Simulation summary

Task: estimate the LAK result for YScTaNbO8 in P2 (-2.4% uniaxial strain along [001]).
Answer: harmonic average of the effective mass of holes over crystal directions 1.934 mₑ

Q: What does PBE+D3(BJ) give for monoclinic Bi₄O₃S₃ in No. 5?
A: The harmonic average of the effective mass of holes over crystal directions is 0.496 mₑ.

Task: estimate the PBE+U result for trigonal TiSn₂SiO₈ in No. 156 (3 GPa).
Answer: harmonic average of the effective mass of holes over crystal directions 3.040 mₑ

Task: estimate the DFT (PBE) result for rhombohedral Mg₂Pb₂TeSe₃ in No. 160.
Answer: harmonic average of the effective mass of holes over crystal directions 0.646 mₑ

Task: estimate the DFT (PBEsol) result for rhombohedral ScAlO₃ in No. 155 (8 GPa) (remark: doubtful).
Answer: harmonic average of the effective mass of holes over crystal directions 1.691 mₑ

Task: estimate the r²SCAN+D3(BJ) result for trigonal Hg₄Zn₄S₇Se in No. 156.
Answer: harmonic average of the effective mass of holes over crystal directions 0.328 mₑ

Task: estimate the DFT (r2SCAN) result for Na2O in Pn-3m (remark: doubtful).
Answer: harmonic average of the effective mass of holes over crystal directions 1.111 mₑ

In the lab, SiC (F-43m) shows a hole mass of 0.45 m_e (3C).
Q: What does WC give for β-SiC?
A: The harmonic average of the effective mass of holes over crystal directions is 0.492 mₑ.

Task: estimate the GLLB-SC result for tetragonal SnTi₃Se₈ in No. 81.
Answer: harmonic average of the effective mass of holes over crystal directions 1.389 mₑ

Task: estimate the SCAN result for cubic La₃YSc₄O₁₂ in No. 229.
Answer: harmonic average of the effective mass of holes over crystal directions 0.729 mₑ

Task: estimate the r²SCAN+D3(BJ) result for tetragonal WSe₃ in No. 130.
Answer: harmonic average of the effective mass of holes over crystal directions 1.423 mₑ

Task: estimate the WC result for half-Heusler ScNiSb in F-43m (remark: doubtful: the gap is so narrow that the bands may be inverted).
Answer: harmonic average of the effective mass of holes over crystal directions 0.345 mₑ

Task: estimate the DFT (PBE) result for trigonal TiSi₃C₄ in No. 156.
Answer: harmonic average of the effective mass of holes over crystal directions 0.624 mₑ

Task: estimate the RPBE result for MgZnO2 in R-3m.
Answer: harmonic average of the effective mass of holes over crystal directions 1.240 mₑ

Q: What does optB88-vdW give for hexagonal TiSiC₂ in No. 186?
A: The harmonic average of the effective mass of holes over crystal directions is 1.824 mₑ.

Q: What does DFT (PBE) give for trigonal Ga₃PAs₂ in No. 156 (2 GPa)?
A: The harmonic average of the effective mass of holes over crystal directions is 0.135 mₑ.